Simulation summary

| Formula | Space group | Method | Result |
|---|---|---|---|
| Ti2CoRh | P4/mmm | r2SCAN + spin-orbit coupling | magnetic anisotropy constant -0.13 MJ/m³; magnetic anisotropy energy -0.044 meV per magnetic atom |
| MnNi5S | P4/mmm | r2SCAN + spin-orbit coupling | magnetic anisotropy constant -0.48 MJ/m³; magnetic anisotropy energy -0.12 meV per magnetic atom |
| Li2TiVO4 | P2/m | r2SCAN + spin-orbit coupling | magnetic anisotropy constant 0.038 MJ/m³; magnetic anisotropy energy 0.017 meV per magnetic atom |
| Ni5Ir | P-62m | r2SCAN + spin-orbit coupling | magnetic anisotropy constant -13.5 MJ/m³; magnetic anisotropy energy -0.95 meV per magnetic atom |
| V2CrPt9 | P4/mmm | r2SCAN + spin-orbit coupling | magnetic anisotropy constant -0.55 MJ/m³; magnetic anisotropy energy -0.20 meV per magnetic atom |
| HfCo2Ir | P4/mmm | r2SCAN + spin-orbit coupling | magnetic anisotropy constant 3.68 MJ/m³; magnetic anisotropy energy 0.64 meV per magnetic atom |
| Ti2Nb2Co | I4/mmm | r2SCAN + spin-orbit coupling | magnetic anisotropy constant -0.081 MJ/m³; magnetic anisotropy energy -0.040 meV per magnetic atom |
| LaCrIrO6 | P-31c | r2SCAN + spin-orbit coupling | magnetic anisotropy constant 19.8 MJ/m³; magnetic anisotropy energy 7.3 meV per magnetic atom |
| PbInMoF6 | P-31c | r2SCAN + spin-orbit coupling | magnetic anisotropy constant 0.67 MJ/m³; magnetic anisotropy energy 0.69 meV per magnetic atom; magnetic anisotropy field 8.0 T; magnetic hardness parameter 4.35; bound on the energy product 9 kJ/m³ |
| WMn2Pt9 | P4/mmm | r2SCAN + spin-orbit coupling | magnetic anisotropy constant -0.76 MJ/m³; magnetic anisotropy energy -0.43 meV per magnetic atom |
| VFeNi14 | P4/mmm | r2SCAN + spin-orbit coupling | magnetic anisotropy constant 0.52 MJ/m³; magnetic anisotropy energy 0.035 meV per magnetic atom; magnetic anisotropy field 1.8 T; magnetic hardness parameter 1.09; bound on the energy product 110 kJ/m³ |
| Cr6Ni16Si7 | Fm-3m | r2SCAN + spin-orbit coupling | magnetic anisotropy constant -0.14 MJ/m³; magnetic anisotropy energy -0.049 meV per magnetic atom |
| V3FePt12 | P4/mmm | r2SCAN + spin-orbit coupling | magnetic anisotropy constant 1.03 MJ/m³; magnetic anisotropy energy 0.38 meV per magnetic atom; magnetic anisotropy field 5.8 T; magnetic hardness parameter 2.53; bound on the energy product 40 kJ/m³ |
| Cs2CeFe2O6 | R-3m | r2SCAN + spin-orbit coupling | magnetic anisotropy constant 0.26 MJ/m³; magnetic anisotropy energy 0.18 meV per magnetic atom |
| Mn2Pd9Zn | P4/mmm | r2SCAN + spin-orbit coupling | magnetic anisotropy constant -0.32 MJ/m³; magnetic anisotropy energy -0.18 meV per magnetic atom |
| TiMn | Pm-3m | r2SCAN + spin-orbit coupling | magnetic anisotropy constant -0.039 MJ/m³; magnetic anisotropy energy -0.0068 meV per magnetic atom |
| Mn2RhAuN | P4/mmm | r2SCAN + spin-orbit coupling | magnetic anisotropy constant -0.26 MJ/m³; magnetic anisotropy energy -0.052 meV per magnetic atom |
| K2NiCrSe4 | Fddd | r2SCAN + spin-orbit coupling | magnetic anisotropy constant 0.015 MJ/m³; magnetic anisotropy energy 0.0099 meV per magnetic atom |
| Sc5Co4Ru | P4/mmm | r2SCAN + spin-orbit coupling | magnetic anisotropy constant -0.38 MJ/m³ |
| V2Pd8Ag | C2/m | r2SCAN + spin-orbit coupling | magnetic anisotropy constant 0.40 MJ/m³; magnetic anisotropy energy 0.20 meV per magnetic atom; magnetic anisotropy field 3.9 T; magnetic hardness parameter 2.72; bound on the energy product 14 kJ/m³ |
| ZrFe4Si2 | Pnnm | r2SCAN + spin-orbit coupling | magnetic anisotropy constant 0.52 MJ/m³; magnetic anisotropy energy 0.077 meV per magnetic atom; magnetic anisotropy field 1.1 T; magnetic hardness parameter 0.70; bound on the energy product 263 kJ/m³ |
| ScMn2Si2 | I4/mmm | r2SCAN + spin-orbit coupling | magnetic anisotropy constant 1.04 MJ/m³; magnetic anisotropy energy 0.24 meV per magnetic atom |
| CoNi2Pt8 | C2/m | r2SCAN + spin-orbit coupling | magnetic anisotropy constant 1.04 MJ/m³; magnetic anisotropy energy 0.34 meV per magnetic atom; magnetic anisotropy field 5.2 T; magnetic hardness parameter 2.28; bound on the energy product 50 kJ/m³ |
| NbCrSi | P-62m | r2SCAN + spin-orbit coupling | magnetic anisotropy constant -0.092 MJ/m³; magnetic anisotropy energy -0.025 meV per magnetic atom |